## Lu4SeS4 (I4/m)
r²SCAN results
energy width ΔE of the transparent range above the lowest plasmon resonance: 0.68 eV
spectral bandwidth of optical hyperbolicity: 0.00 eV
CIELAB chroma C*ab: 42
color coordinate L*: 39
CIELAB red–green component: 41
b* value: -7

## calcium hafnium nitride Ca4Hf5N8 (P-3m1)
r2SCAN+rVV10 results
energy width ΔE of the transparent range above the lowest plasmon resonance: 0.00 eV
spectral bandwidth of optical hyperbolicity: 0.26 eV
CIELAB chroma C*ab: 36
color coordinate L*: 45
CIELAB red–green component: 35
b* value: -10

## RbScBrCl2 (Cmcm)
r2SCAN+rVV10 results
energy width ΔE of the transparent range above the lowest plasmon resonance: 3.79 eV
spectral bandwidth of optical hyperbolicity: 1.44 eV
CIELAB chroma C*ab: 13
color coordinate L*: 31
CIELAB red–green component: 13
b* value: 2

## MgHf2S4 (P2/m)
r²SCAN results
energy width ΔE of the transparent range above the lowest plasmon resonance: 0.67 eV
spectral bandwidth of optical hyperbolicity: 0.89 eV
CIELAB chroma C*ab: 26
color coordinate L*: 42
CIELAB red–green component: 16
b* value: -21

## cesium thallium carbide CsTlC4 (Immm)
r2SCAN+rVV10 results
energy width ΔE of the transparent range above the lowest plasmon resonance: 0.00 eV
spectral bandwidth of optical hyperbolicity: 1.25 eV
CIELAB chroma C*ab: 21
color coordinate L*: 81
CIELAB red–green component: -2
b* value: 21

## tantalum sulfide TaS3 (P2_1/m)
r²SCAN results
energy width ΔE of the transparent range above the lowest plasmon resonance: 0.00 eV
spectral bandwidth of optical hyperbolicity: 1.41 eV
CIELAB chroma C*ab: 12
color coordinate L*: 70
CIELAB red–green component: 1
b* value: 12

## AcTeSe (Immm)
r2SCAN+rVV10 results
energy width ΔE of the transparent range above the lowest plasmon resonance: 1.37 eV
spectral bandwidth of optical hyperbolicity: 1.83 eV
CIELAB chroma C*ab: 20
color coordinate L*: 57
CIELAB red–green component: 18
b* value: 9

## titanium oxide Ti4O5 (I4/m)
r2SCAN+rVV10 results
energy width ΔE of the transparent range above the lowest plasmon resonance: 0.12 eV
spectral bandwidth of optical hyperbolicity: 0.13 eV
CIELAB chroma C*ab: 3
color coordinate L*: 91
CIELAB red–green component: -1
b* value: 2

## Ba4Sb5Br2 (I4/mmm)
r²SCAN results
energy width ΔE of the transparent range above the lowest plasmon resonance: 0.00 eV
spectral bandwidth of optical hyperbolicity: 2.10 eV
CIELAB chroma C*ab: 34
color coordinate L*: 77
CIELAB red–green component: 2
b* value: 34

## AgBrF (P4/mmm)
r²SCAN results
energy width ΔE of the transparent range above the lowest plasmon resonance: 2.22 eV
spectral bandwidth of optical hyperbolicity: 0.00 eV
CIELAB chroma C*ab: 23
color coordinate L*: 87
CIELAB red–green component: -8
b* value: 22

## intermetallic KBi (Imma)
r²SCAN results
energy width ΔE of the transparent range above the lowest plasmon resonance: 0.00 eV
spectral bandwidth of optical hyperbolicity: 1.50 eV
CIELAB chroma C*ab: 2
color coordinate L*: 79
CIELAB red–green component: -1
b* value: 2

## CoPdO2 delafossite
r2SCAN+rVV10 results
energy width ΔE of the transparent range above the lowest plasmon resonance: 0.00 eV
plasmonic quality factor −ε1/ε2 at 633 nm: 0.00

## calcium yttrium carbide CaY2C6 (C2/m)
r²SCAN results
energy width ΔE of the transparent range above the lowest plasmon resonance: 0.93 eV
spectral bandwidth of optical hyperbolicity: 0.26 eV
CIELAB chroma C*ab: 52
color coordinate L*: 87
CIELAB red–green component: -5
b* value: 52

## WOBr2 (C2/m)
r²SCAN results
energy width ΔE of the transparent range above the lowest plasmon resonance: 0.66 eV
spectral bandwidth of optical hyperbolicity: 2.03 eV
CIELAB chroma C*ab: 26
color coordinate L*: 63
CIELAB red–green component: 6
b* value: 26

## intermetallic Cs2PdAu (P-3m1)
r2SCAN+rVV10 results
energy width ΔE of the transparent range above the lowest plasmon resonance: 0.00 eV
spectral bandwidth of optical hyperbolicity: 0.89 eV
CIELAB chroma C*ab: 10
color coordinate L*: 62
CIELAB red–green component: 7
b* value: 7

## Lu2BiThO4 (P4/mmm)
r2SCAN+rVV10 results
energy width ΔE of the transparent range above the lowest plasmon resonance: 0.81 eV
spectral bandwidth of optical hyperbolicity: 1.69 eV
CIELAB chroma C*ab: 37
color coordinate L*: 44
CIELAB red–green component: 36
b* value: -4